{"compound": "AlHSiO4", "space_group": "No. 10", "method": "hybrid DFT (HSE06)", "calculated minimum vertical gap between the valence and conduction bands [eV]": 7.53}
{"compound": "Nb3ScN6", "space_group": "No. 12", "method": "DFT (r2SCAN)", "calculated minimum vertical gap between the valence and conduction bands [eV]": 1.90}
{"compound": "KAl11O16(OH)2", "space_group": "R-3m", "method": "hybrid DFT (HSE06)", "calculated minimum vertical gap between the valence and conduction bands [eV]": 6.47}
{"compound": "TaLaO4", "space_group": "No. 13", "method": "hybrid DFT (HSE06)", "calculated minimum vertical gap between the valence and conduction bands [eV]": 5.83, "calculated band-gap energy (incl. SOC) [eV]": 5.53}
{"compound": "NaRbSi4O9", "space_group": "No. 146", "method": "hybrid DFT (HSE06)", "calculated minimum vertical gap between the valence and conduction bands [eV]": 5.93}
{"compound": "TiIn2HgS6", "space_group": "No. 141", "method": "hybrid DFT (HSE06)", "calculated minimum vertical gap between the valence and conduction bands [eV]": 1.16}
{"compound": "Cu(N2)(AsF6)", "space_group": "P21/c", "method": "hybrid DFT (HSE06)", "calculated minimum vertical gap between the valence and conduction bands [eV]": 4.46, "calculated band-gap energy (incl. SOC) [eV]": 4.40}
{"compound": "Nb4CaO11", "space_group": "No. 182", "method": "hybrid DFT (HSE06)", "calculated minimum vertical gap between the valence and conduction bands [eV]": 4.32}